DFT results

the gas-phase reaction Mo(CO)5 + Si(NH2)4 → MoH(NHSi(NH2)3)(CO)5 (second reactant: a molecular model of an amino group; surface modeled: silicon nitride) was studied in ωB97X-D3(BJ), where its Hirshfeld partial charge on the Mo atom of the first reactant equals 0.27 e, its bond distance d(H–N) (reactant 2, reacting bond) equals 1.01 Å and its MBO of the reacting H–N bond in reactant 2 equals 0.95.
Within ωB97X-D3(BJ), the gas-phase reaction Mo(CO)5 + Si(NH2)(OSiH3)3 → MoH(NHSi(OSiH3)3)(CO)5 (second reactant: a molecular model of an amino group on oxide; surface modeled: silicon oxynitride) is found to have a Hirshfeld partial charge on the Mo atom of the first reactant of 0.27 e, a bond distance d(H–N) (reactant 2, reacting bond) of 1.01 Å and a MBO of the reacting H–N bond in reactant 2 of 0.93.